- ErV8B6 in Pm, far pair: GGA-PBEsol density of states within about 0.4 eV of the Fermi energy 0.778 states/eV per atom, DOS spin polarization near EF -29.57 %, total magnetization of the cell 5.795 μ_B, maximum local spin moment 2.735 μ_B